| formula | system | method | density of states within about 0.2 eV of the Fermi level [states/eV per atom] |
|---|---|---|---|
| 2H-Ag | (0001) surface plane, thickness t = 7.1 Å | DFT (LDA) | 0.298 |